Compound, System, Method, Remark, Total energy minus that of the AbA BaB stacking sequence [meV per unit cell], Vertical distance between the nearest atomic planes of adjacent layers [Å]
a bilayer of MoSSe (S-Mo-Se from the bottom) on MoSSe (Se-Mo-S from the bottom) in AbA CbC stacking, "sites lettered from the bottom, anions in capitals", optB86b-vdW, not checked against measurements; sensitive to the choice of valence shells, 8.11, 3.033